surface-bound CH₃CCH on silicon-terminated tetragonal MoSi₂(112)
functional: rev-vdW-DF2
remark: this method missed its lab check on binding energies
free energy of adsorption with harmonic vibrational contributions at 200 °C and 10 Pa: -0.78 eV
free energy of adsorption with harmonic vibrational contributions at 300 °C and 10 Pa: -0.50 eV
free energy of adsorption with harmonic vibrational contributions at 400 °C and 10 Pa: -0.22 eV